Calculated properties

Q: What does r2SCAN give for Ti$_4$GeC$_3$ MAX phase?
A: The volume is 11.7 Å³ per atom.

Task: estimate the r2SCAN+rVV10 result for Bi$_6$WO$_{12}$ in #148.
Answer: elongation of the equilibrium shape 1.417, flatness of the equilibrium shape 1, share of the equilibrium shape on its main form of face 33 %, mean surface energy of the equilibrium shape 0.53 J/m², formation energy of a 5 nm particle -1.528 eV per atom and sphericity of the equilibrium shape 0.92

Q: What does r2SCAN+rVV10 give for the alpha-P$_4$S$_3$(110) surface in #62?
A: The surface energy is 0.16 J/m².

Q: What does r2SCAN give for the SrZn$_2$P$_2$(0001) surface in #164?
A: The surface energy is 0.58 J/m².

Q: What does r2SCAN give for Lu$_2$CH$_2$ in #164?
A: The share of the equilibrium shape on {0001} is 40.2 %.

Q: What does HSEsol give for 4H-SiC in P63mc?
A: The calculated least direct gap is 4.33 eV, the density is 3.27 g/cm³ and the energy above competing phases is -312 meV/atom.
Measurements on it find a density of 3.21 g/cm³ (mixed 4H and 6H, ceramic, sintered with 1.5 wt% C added, about 0.6 wt% O in powder). Measurements on SiC (3C, F-43m) find a smallest direct gap of 6.0 eV (298 K).

Task: estimate the r2SCAN+U result for Bi$_2$Mn$_{13}$Ga$_4$Si$_2$O$_{28}$ in #12 (remark: the magnetic order is undecided).
Answer: net moment 0.10 μB per atom

Task: estimate the r2SCAN result for Na$_2$HPO$_3$·5H$_2$O in #31.
Answer: energy of formation -1.35 eV per atom
Measurements on it find a formation enthalpy of -684.2 kcal/mol for Na2HPO3(H2O)5 (298 K).

Q: What does r2SCAN give for GdIrIn in P-62m?
A: The volume is 21.6 Å³ per atom.

Q: What does r2SCAN+rVV10 give for the Si$_{24}$OSe$_{47}$(1$\bar{1}$0) surface in #1?
A: The surface energy is 0.12 J/m².

Task: estimate the a learned potential, on slabs that it relaxed and DFT didn't result for Sb$_3$Te$_2$S$_2$ in #12.
Answer: mean surface energy of the equilibrium shape, from slabs that a learned potential relaxed and DFT didn't 0.263 J/m², share of the equilibrium shape on its main form of face, from slabs that a learned potential relaxed and DFT didn't 17 %, flatness of the equilibrium shape, from slabs that a learned potential relaxed and DFT didn't 1.03, elongation of the equilibrium shape, from slabs that a learned potential relaxed and DFT didn't 1.13 and sphericity of the equilibrium shape, from slabs that a learned potential relaxed and DFT didn't 0.95

Task: estimate the r2SCAN result for SnSi$_{29}$N$_{40}$ in #6.
Answer: net moment 0.00 μB per atom

Task: estimate the RPA on RPBE's orbitals, for r2SCAN+rVV10's lowest face result for wurtzite MgSe in #186.
Answer: surface energy by the RPA 0.56 J/m²

Task: estimate the r2SCAN+rVV10 result for La$_4$NiSn$_8$ in #25.
Answer: shear modulus 37 GPa and Young's modulus 93 GPa

Q: What does a hydrogen-like model (on r2SCAN's band mass) give for the Li interstitial in Cd$_4$Se$_3$S in #31 (remark: a hydrogen-like estimate)?
A: The defect's donor level, below the conduction-band bottom is 0.02 eV and the defect's deepest level, from the nearer band edge is 0.02 eV.

Task: estimate the r2SCAN result for HfNbO4 in I41md, #109.
Answer: mean linear thermal expansion at 300 K in the full quasi-harmonic approximation by r2SCAN 0.1 10⁻⁶/K and share of the positive part of the expansion at 300 K that modes with a negative Grüneisen parameter cancel, by r2SCAN 93 %